formula & case & theory & Wiberg bond order (WBO) of the hafnium–oxygen bond to the leaving group & intrinsic atomic orbital partial charge on the central hafnium atom [e] & charge of the departing O atom in the intrinsic atomic orbital basis [e] \\
\hline
third transition state in the aqueous cleavage of the Hf-O bond of Hf(OH)F₂-OHf(OH)₃ (a cluster model of HfO₂) by HF with H₃O⁺ & 3 further explicit waters, etchant at 1 mol/L, its parts already together, a path on which the metal first binds the new group; at this point: Hf-O breaks & ωB97M-V/SMD//B3LYP-D4 & 0.12 & 1.88 & -0.81 \\